Simulation summary

We ran HSE06 on r2SCAN geometries on an O atom (of a hydroxyl; neighbours Ga at 1.96 Å (which has 3 O), Ga at 2.17 Å (5 O), In at 2.22 Å (5 O); H at 1.002 Å; 1.0 Å from the defect) at an O vacancy holding two H (charge +2; as one H on metal and a hydroxyl; the missing O was bonded to 1 Ga and 2 Zn; nearest metals Ga at 1.8 Å, Zn at 2.5 Å, Zn at 2.8 Å, In at 3.1 Å and Ga at 3.7 Å) in underdense amorphous InGaZnO4 of density 4.75 g/cm³ (remark: such values missed their lab check; a learned potential made the glass) and found that its C_Q (e²qQ/h) of ¹⁷O is -3.84 MHz and its electric-field-gradient (EFG) asymmetry η is 0.26. We ran r2SCAN+rVV10 on one Ni atom on freestanding graphene with a single C vacancy surrounded by 3 substitutional N atoms in place of its rim atoms (at the transition state for passing through) and found that its magnitude of z relative to the sheet midplane is 0.00 angstrom, its Q_B(Ni) is 0.83 e, its local magnetic moment on the Ni atom from Hirshfeld partitioning is 0.77 μB, its net spin magnetization is 1 μB, its shortest Ni-N distance is 1.71 angstrom and its E_def of the sheet is 1.42 eV. We ran LDA on tetragonal (P42/nmc) HfO2 co-doped with 12.5 at.% Gd and 12.5 at.% Ta (cation basis) (stress-free, one quasi-random Hf24Gd4Ta4O64 cell) (remark: not checked against measurements; the tetragonal cell is distorted, and is tetragonal only on average) and found that its ε_∞ (mean) is 5.25. When thermal atomic layer deposition of Ni2Si on the Ni-terminated (100) surface of δ-Ni2Si (lattice parameters b < a < c) by sequential exposure to NiCl2 and SiH2I2 (doses: 10 Pa for 2 s then 100 Pa for 10 s, with 5 s purges) is calculated with a mean-field microkinetic model on rev-vdW-DF2 (worse than guessing on published processes) (remark: this model missed its lab check; growth from the precursor alone may be false; some by-products' volatility is assumed; saturation is unsure, as dense layers rebuild the surface; by-products leave only because the model's crowding weakens their binding; unlimited, CVD-like growth from an endless supply of gas, off the film's composition, with solid NiCl2 favoured; the amount may depend on the film's assumed reach), the net GPC (Ni, 300 °C) is 54 atoms/nm² and the net GPC (Si, 300 °C) is 110 atoms/nm². We ran HSE06-D3(BJ)//r2SCAN+rVV10 on the reaction O-H* + Hf(NMe2)4 → O-Hf(NMe2)3* + HNMe2 (Hf(NMe2)4 = tetrakis(dimethylamido)hafnium) at a full inhibitor layer of acetylacetone (enol) (bound by Hacac + OH* → C5H7O2* + H2O; 3.3 per nm²), less one molecule per cell, on amorphous HfO2 surface bearing 6.7 OH groups per nm² (1.19 nm² cell) (remark: not checked against measurements; a surface atom is drawn up, over an unknown barrier; one patch of a glass that a learned potential made) and found that its energy of the adsorbed products relative to the separated reactants is -0.39 eV and its overall energy change of reaction from isolated reactants to isolated products is 0.09 eV. We ran RPBE//rev-vdW-DF2 on the CH3CH(CH3)CH3 adsorbate on the mixed molybdenum/nitrogen termination of beta-Mo2N(001) (remark: the same calculation in rev-vdW-DF2 missed its lab check) and found that its adsorption energy E_ads (negative = bound) is 0.28 eV and its formation energy with CH4(g) and H2(g) as reference states is 2.65 eV. When a Zn atom (neighbours O at 1.83 and 1.85 Å; nearest metal Ga at 2.61 Å; 2.53 Å from the defect) at an O vacancy holding one H (charge 0; as H on metal; the missing O was bonded to 2 Ga and 1 Zn; nearest metals Ga at 1.8 Å, Zn at 2.0 Å, Ga at 2.4 Å, Zn at 2.5 Å and Zn at 3.1 Å) in amorphous multicomponent oxide with In, Ga and Zn cations in a mole ratio of 1:3:6 is calculated with LAK on r2SCAN geometries (remark: a learned potential made the glass; it may ionize in a larger cell; this form is never the stable one in HSE06), the local s spin magnetization inside the PAW sphere is 0.044 electrons, the spin-up minus spin-down p occupancy of the atom's PAW sphere is 0.061 electrons and the d spin density integrated over the atom's PAW sphere is 0.036 electrons. When the etch step (*GeF)(*Si)2SiF + HF(g) → (*GeF)(*Si)SiF2 + *SiH (HF breaking the Si-Si back bond) on dimerized Si0.5Ge0.5(100)-(2×1) with all dimer atoms singly capped by fluorine (at the Si that starts bonded to F at 1.60, Si at 2.35, Si at 2.36 and Ge at 2.47 Å, whose 2.36 Å bond breaks, 1.22 nm² cell) is calculated with r2SCAN+rVV10 (remark: one random arrangement of the alloy), the change Δp in the outward component of the cell's electric dipole moment from the starting surface to the activated complex is 0.08 e Å, the charge q on the reacting F at the TS geometry by Hirshfeld partitioning is -0.04 e, the charge q on the reacting H at the TS geometry by Hirshfeld partitioning is 0.11 e and the change in surface-normal dipole per cell with products adsorbed vs. the pre-reaction surface (outward positive) is 0.01 e Å.